First-principles data

Within HSE06, amorphous Ga$_{12}$Si$_{16}$As$_{25}$Te$_{33.8}$Se$_{13.2}$ (at.%) (remark: a learned potential made the glass) is found to have a calculated gap without tail states of 1.739 eV. amorphous Ge$_{35}$S$_{65}$ (at.%) was studied in HSE06 (remark: a learned potential made the glass), where its calculated gap without tail states equals 2.904 eV. amorphous Ge$_{24}$Sb$_{20}$Te$_{5.6}$Se$_{50.4}$ (at.%) was studied in HSE06 (remark: a learned potential made the glass), where its calculated gap without tail states equals 1.863 eV. Within HSE06, amorphous Ge$_{30}$Si$_{6}$Se$_{64}$ (at.%) (remark: a learned potential made the glass) is found to have a calculated gap without tail states of 2.226 eV. amorphous Ge$_{17}$Te$_{83}$ (at.%) was studied in HSE06 (remark: a learned potential made the glass), where its calculated gap without tail states equals 1.273 eV. amorphous Si$_{7}$As$_{22}$Te$_{71}$ (at.%) was studied in HSE06 (remark: a learned potential made the glass), where its calculated gap without tail states equals 1.317 eV. amorphous As58Se42 was studied in HSE06 (remark: a learned potential made the glass), where its calculated gap without tail states equals 1.920 eV. amorphous As$_{32}$Se$_{68}$ (at.%) was studied in HSE06 (remark: a learned potential made the glass), where its calculated gap without tail states equals 2.162 eV. amorphous As$_{30}$Sb$_{20}$Te$_{23.5}$Se$_{26.5}$ (at.%) was studied in HSE06 (remark: a learned potential made the glass), where its calculated gap without tail states equals 1.581 eV. Within HSE06, amorphous As21S79 (remark: a learned potential made the glass) is found to have a calculated gap without tail states of 2.838 eV. amorphous Ge22Sb15Te33.4Se29.6 was studied in HSE06 (remark: a learned potential made the glass), where its calculated gap without tail states equals 1.610 eV. Within HSE06, amorphous Ge$_{31}$As$_{12}$Se$_{57}$ (at.%) (remark: a learned potential made the glass) is found to have a calculated gap without tail states of 2.009 eV. amorphous Ge$_{15}$As$_{26}$Te$_{59}$ (at.%) was studied in HSE06 (remark: a learned potential made the glass), where its calculated gap without tail states equals 1.395 eV. amorphous Ge$_{13}$Si$_{12}$Se$_{75}$ (at.%) was studied in HSE06 (remark: a learned potential made the glass), where its calculated gap without tail states equals 2.469 eV. amorphous Ge$_{25}$Si$_{6}$Se$_{69}$ (at.%) was studied in r2SCAN+D3 (remark: a learned potential made the glass), where its calculated gap without tail states equals 1.826 eV. Within HSE06, amorphous Ga$_{11}$Sb$_{16}$Te$_{56.2}$Se$_{16.8}$ (at.%) (remark: a learned potential made the glass) is found to have a calculated gap without tail states of 1.369 eV. Within r2SCAN+D3, amorphous Si$_{20}$Te$_{67.2}$Se$_{12.8}$ (at.%) (remark: a learned potential made the glass) is found to have a calculated gap without tail states of 1.227 eV. Within HSE06, amorphous Ge$_{29}$Sb$_{24}$Te$_{47}$ (at.%) (remark: a learned potential made the glass) is found to have a calculated gap without tail states of 1.185 eV. amorphous Ge$_{18}$Si$_{20}$Sb$_{6}$S$_{56}$ (at.%) was studied in HSE06 (remark: a learned potential made the glass), where its calculated gap without tail states equals 2.554 eV. amorphous Ga$_{9}$Ge$_{18}$As$_{29}$Te$_{8.8}$S$_{35.2}$ (at.%) was studied in HSE06 (remark: a learned potential made the glass), where its calculated gap without tail states equals 1.996 eV. amorphous As31Sb15Se54 was studied in HSE06 (remark: a learned potential made the glass), where its calculated gap without tail states equals 2.013 eV. amorphous Ge37Ga13S37.5Te12.5 was studied in HSE06 (remark: a learned potential made the glass), where its calculated gap without tail states equals 1.927 eV. Within HSE06, amorphous Ge$_{38}$Sb$_{21}$Se$_{41}$ (at.%) (remark: a learned potential made the glass) is found to have a calculated gap without tail states of 1.519 eV. Within HSE06, amorphous Ga$_{14}$As$_{7}$Te$_{79}$ (at.%) (remark: a learned potential made the glass) is found to have a calculated gap without tail states of 1.245 eV. amorphous Sb25As14Ge12S29.9Te19.1 was studied in r2SCAN+D3 (remark: a learned potential made the glass), where its calculated gap without tail states equals 1.339 eV. amorphous Ge$_{21}$Si$_{9}$Te$_{24.5}$Se$_{45.5}$ (at.%) was studied in HSE06 (remark: a learned potential made the glass), where its calculated gap without tail states equals 1.863 eV. Within HSE06, amorphous Si$_{5}$As$_{18}$Te$_{13.1}$Se$_{63.9}$ (at.%) (remark: a learned potential made the glass) is found to have a calculated gap without tail states of 2.043 eV. Within HSE06, amorphous Ge22Si16As11S43.4Se7.7 (remark: a learned potential made the glass) is found to have a calculated gap without tail states of 2.429 eV. amorphous Si$_{14}$As$_{38}$Te$_{11}$Se$_{37}$ (at.%) was studied in HSE06 (remark: a learned potential made the glass), where its calculated gap without tail states equals 2.138 eV. amorphous Ge$_{25}$Te$_{49.5}$Se$_{25.5}$ (at.%) was studied in HSE06 (remark: a learned potential made the glass), where its calculated gap without tail states equals 1.505 eV. amorphous As29Ge7Te64 was studied in HSE06 (remark: a learned potential made the glass), where its calculated gap without tail states equals 1.358 eV. Within HSE06, amorphous As$_{48}$S$_{52}$ (at.%) (remark: a learned potential made the glass) is found to have a calculated gap without tail states of 2.426 eV.